dried amorphous SiO2, with strained, exposed Si and 1.4 free OH per nm², Al atom (bonded to 2 C and Cl, and to O of the surface) of intact adsorbed AlMe2Cl, coverage 0.69 per nm² by HSE06 ΔSCF on r2SCAN+rVV10 geometries (remark: its lab check passed, but had no case like this; one small patch, and a learned potential made the glass; the surface is metastable, as it has a lower form; its calibration, in a metal, may not carry over; at best metastable, as a reacted form is lower) -> BE(Al 2p3/2) relative to E$_{vac}$ of the surface prior to adsorption (single-line experimental calibration) 79.75 eV
low-density a-InGaZnO$_4$ model with ρ = 4.75 g·cm⁻³, O atom (bonded to 3 In and 1 Zn; 2.71 Å from the defect) at an O vacancy holding one H (charge +1; as H on metal; the missing O was bonded to 2 In and 1 Zn; nearest metals In at 1.7 Å, In at 2.4 Å, Ga at 3.1 Å, Zn at 3.3 Å and In at 3.6 Å) by r²SCAN (remark: such values missed their lab check; a learned potential made the glass) -> ¹⁷O quadrupolar coupling constant C_Q -2.11 MHz, η (EFG) 0.60
hcp Ru (#194), vacancy-assisted diffusion of substitutional Si on Ru sites, path: the lowest for long-range travel by PBEsol (remark: a rival form or path lies close; this method missed its lab check) -> migration volume (positive if pressure raises the barrier) 1.9 Å^3, strain derivative of the migration barrier for biaxial strain in the (001) plane (tensile positive) -85 meV/%, smallest signed change in migration barrier per unit tensile strain over all orientations, uniaxial stress along [100] -75 meV/%, max. dE_m/dε over orientations (uniaxial stress ∥ [100], tensile ε > 0) 56 meV/%
monoclinic HfO$_2$, point defect $\mathrm{Si_{i}}$ by r²SCAN -> Bader charge of the Si atom in charge state +4 3.29 e, Bader charge of the Si atom in charge state +2 2.05 e, Bader charge of the Si atom in charge state 0 0.87 e
MoO$_2$I$_2$(a) + BH$_2$(a) → MoO$_2$I(a) + BH$_2$I(a) on a Mo(110) surface by RPBE//rev-vdW-DF2 (remark: no saddle, and the path may rise further; a reactant or product has no intact minimum) -> energy barrier of the proposed pathway from the isolated adsorbed reactants 1.47 eV
(111)_1/($\bar{1}$$\bar{1}$5)_2 asymmetrical tilt boundary (Σ = 9, [1$\bar{1}$0] axis) in f.c.c. aluminum by r²SCAN -> smallest distance between two Al atoms 2.69 angstrom
gas-phase dissociation ZrCpH3 → ZrCpH2 + H by PBE0-D3(BJ)//ωB97X-D3(BJ) (remark: not checked against measurements) -> 0 K bond dissociation energy 2.97 eV
gaseous Si(NMe2)2(OH), name: bis(dimethylamido)(hydroxo)silicon by PBE0-D3(BJ)//ωB97X-D3(BJ) (remark: not checked against measurements) -> vertical IE 6.89 eV, adiabatic ionisation potential (AIP) 5.49 eV, EA_v 0.22 eV, electron affinity (adiabatic) 0.96 eV, E(neutral) − E(anion) at the anion's equilibrium geometry 1.76 eV
hydrogen-passivated silicon (001) 2×1 surface having SB steps without rebonded edge atoms, reaction AsH3(g) + H* → AsH2* + H2(g) (exchange with a surface group; the two bonds swap partners) at a surface Si atom at a step's edge, cell cross-section 4.73 nm² parallel to the surface by HSE06-D3(BJ)//r2SCAN+rVV10 (remark: not checked against measurements) -> adsorption energy before reaction (negative if bound) -0.33 eV, E$_{rxn}$ (separated products vs. separated reactants) -0.44 eV, reaction energy ΔE, separated reactants → adsorbed products (before desorption) -0.48 eV, desorption energy of the gas-phase product 0.05 eV
sublimation 1/4 Zn4(OCH2tBu)4(Et)4(s) → ZnC7H16O(g), molecular crystal, SG P42/n, 2 f.u./primitive cell by rev-vdW-DF2 (remark: this method missed its lab check on differences between like compounds; this functional's sublimation energies depend on the pseudopotentials) -> magnitude of the static lattice energy (vibrations neglected) 146.8 kJ/mol, enthalpy of sublimation at 298 K 142.2 kJ/mol
the reaction CH2OH* → CHOH* + H* on N/Ti-terminated TiN(100) by harmonic transition-state theory on rev-vdW-DF2 (remark: this method missed its lab check on barriers) -> log10(k$_1$/s⁻¹), forward step, T = 200 °C -3.5, log10(k$_1$/s⁻¹), forward step, T = 300 °C -0.8, log10(k$_1$/s⁻¹), forward step, T = 400 °C 1.2, log10 of the site-normalized backward rate constant in s⁻¹ at unit coverages, 300 °C 8.8